First-principles data

Calculations on Zn3Al2Ge3N8 [#6] (uniaxial [100] strain of -0.8%) with MACE-MPA-0 (machine-learned potential) yield an atomic volume of 12.3 Å³ per atom. Calculations on CoNi7SiGe7 [#8] with PBEsol yield an atomic volume of 12.9 Å³ per atom.